Calculated properties

NiAl [Pm-3m], randomly placed Al atoms on Ni sites, 2.8 per 100 lattice sites, or 6% of the Ni sites; PBEsol; minimum Ni–Ni nearest-neighbor distance: 2.77 angstrom; shortest Ni–Al distance: 2.39 angstrom; minimum Al–Al nearest-neighbor distance: 2.56 angstrom
Al3Ni [Pnma], randomly placed Ni atoms on Al sites, 6.2 defects per 100 lattice sites, i.e. 8% of the Al sublattice; PBEsol (remark: the lattice partly rebuilt itself on relaxing; a cell changed shape, which a film might not allow); minimum Ni–Ni nearest-neighbor distance: 2.43 angstrom; shortest Ni–Al distance: 2.28 angstrom; minimum Al–Al nearest-neighbor distance: 2.54 angstrom
NiSi2 [Fm-3m], randomly placed Ni vacancies, 12.1 per 100 lattice sites, or 36% of the Ni sites; PBEsol; minimum Ni–Ni nearest-neighbor distance: 3.57 angstrom; shortest Ni–Si distance: 2.27 angstrom; minimum Si–Si nearest-neighbor distance: 2.36 angstrom